Computed values

compound; system; method; remark; binding energy E_b of the zirconium 3d5/2 level with respect to the vacuum level of the surface without adsorbates (calibrated to one measured line) [eV]
pristine monoclinic ZrO2(-111); "surface Zr atom (bonded to 6 O, and to N of the adsorbate; 0.9 Å below the adsorbate-free surface's top heavy atom; one of 3 alike) beside the adsorbed product of the step Hf(NMe2)4 → Hf(NMe2)3* + NMe2*, surface concentration Γ = 0.75 nm⁻²"; r2SCAN ΔSCF on r2SCAN+rVV10 geometries; "its lab check passed, but had no case like this; its calibration, in a metal, may not carry over; the product may have lower forms; less sure for a transition metal in a compound"; 186.59